a mean-field microkinetic model on rev-vdW-DF2 (worse than guessing on published processes) run on Ir growth on Ir(111) by thermal ALD with alternating Ir(CH2CHCHCH2)Cp and HCOOH pulses, doses: 10 Pa for 2 s then 100 Pa for 10 s, with 5 s purges (remark: this model missed its lab check; the model has no sink for the precursor's carbon, so any that stays limits growth; no growth of Ir, with solid C favoured; that may be false, as this functional puts deposition too far uphill) finished: net Ir GPC at 100 °C = 0.011 atoms/nm², net Ir GPC at 200 °C = 0.00 atoms/nm², net Ir GPC at 300 °C = 0.00 atoms/nm²